DFT results

Crystal; Symmetry; Theory; Mean nearest-neighbour (NN) distance of tin for a coordination number of 3 [angstrom]
Sn4SSe3; Pm; r²SCAN+rVV10; 2.737